wurtzite ZnO (P63mc), Ag on Zn's site next to Mg on Zn's site, charge 0, spin 1/2, about C1 symmetry, nucleus: Zn with 4 O at 1.96 to 1.99 Å, 3.06 Å from the atom with the most spin by HSE06 (remark: the isotropic part lacks core polarization) -> smallest-magnitude principal value of the ⁶⁷Zn hyperfine tensor -4.28 MHz, ⁶⁷Zn principal hyperfine coupling constant (intermediate in magnitude) -6.03 MHz, ⁶⁷Zn principal hyperfine coupling constant (largest in magnitude) -6.54 MHz